orthorhombic antipolar Hf0.5Zr0.5O2 (space group No. 61, Pbca) containing lanthanum on 6.25% of its cation sites and charge-balancing oxygen vacancies on 1.56% of its O sites, coherent with the (111) plane of the polar phase at 0% biaxial strain, in its own most stable orientation, one SQS supercell (Hf15Zr15La2O63) | r2SCAN+rVV10 | mean Bader charge of La 2.14 e | mean Bader charge of Hf 2.73 e | mean Bader charge of Zr 2.68 e | mean Bader charge of O -1.36 e